gas-phase DEA reaction SnOF2 + e⁻ → SnOF⁻ + F
functional: B2GP-PLYP-D3(BJ)//ωB97X-D3(BJ)
remark: not checked against measurements
thermochemical onset at 0 K: 0.53 eV

Ni/Si-terminated NiSi(111) with adsorbed CH3C(CH2)NH
functional: rev-vdW-DF2
remark: this method missed its lab check
E_f [CH4(g)/NH3(g)/H2(g) reference]: 1.20 eV

HOAc on an otherwise adsorbate-free Ir(111) facet, coverage 0.98 per nm², intact
functional: r2SCAN+rVV10
surface preparation energy (distortion to the adsorption geometry): 0.07 eV
energy cost of distorting the adsorbate from its free geometry to its adsorbed geometry: 0.15 eV
E_int between the deformed adsorbate and surface: -1.22 eV
nonlocal dispersion component of E_ads: -0.32 eV

the aqueous cleavage of the Si-N bond of Si(NH2)-NH at a corner of the cage Si4(NH)6, whose other corners bear H (a cluster model of silicon nitride) by water, 3 further explicit waters, in pure water, associative path
functional: ωB97M-V/SMD//B3LYP-D4
remark: this method missed its lab check; the change with temperature is unreliable; ωB97M-V's Si-N barriers are far below those from measured etch rates
effective activation Gibbs energy at 80 °C (maximum rise above the lowest preceding minimum, reactants included): 87.3 kJ/mol
common logarithm of the transition-state theory (TST) rate per bond per second in pure water at 80 °C: 0.0
effective activation Gibbs energy at 160 °C (maximum rise above the lowest preceding minimum, reactants included): 100.9 kJ/mol
common logarithm of the transition-state theory (TST) rate per bond per second in pure water at 160 °C: 0.8